Calculated properties

We ran r2SCAN on nickel replacing copper (8-fold site) in tetragonal Ag5Cu4 (I4/mmm) (doped with 12.5% nickel) and found that its density of electronic states g(E) within roughly 0.4 eV on either side of the Fermi level is 0.323 states/eV per atom. We ran PBEsol on Si substituting for Ge in Co3Ga2Ge (Cmmm) (1 in 4) and found that its density of electronic states g(E) within roughly 0.4 eV on either side of the Fermi level is 0.566 states/eV per atom, its spin polarisation near the Fermi level is 15.70 %, its net spin magnetic moment per cell is 5.794 μB and its maximum spin magnetic moment on a single atom is 0.564 μB. When a tetragonal PtZn3(100) slab (I4/mmm) (5.6 Å thick film) is calculated with r2SCAN, the work function Φ is 4.53 eV. We ran BLYP on Nb substituting for Hf in HfTiGe (P4/nmm) (1 in 8) (remark: doubtful: it includes the strain energy of another functional's geometry) and found that its ΔE_sub is 0.57 eV.